First-principles data

Cr₃Rb₃Te₅S [#8] was studied in PET-OMat-S (machine-learned potential), where its shear modulus (Hill average) equals 18.05 GPa, its Young's modulus (Hill average) equals 46.06 GPa, its highest zone-centre vibration of the computed cell equals 242.9 cm⁻¹, its energy of mixing from RbCrS2 and RbCrTe2 in the R3m structure equals 26.02 meV/atom, its Poisson's ratio (Hill average) equals 0.276 and its longitudinal speed of sound in a polycrystal equals 3.405 km/s.